First-principles data

VCoS4 [No. 65] by LDA → formation enthalpy -0.69 eV/atom
AuCs2F4 [No. 139] by PBE → formation enthalpy -1.93 eV/atom